Simulation summary

optB88-vdW gives monoclinic Ba2In3Bi2 [C2/m, monoclinic] a D(E) averaged from about 0.2 eV below to about 0.2 eV above E_F of 0.445 states/eV per atom.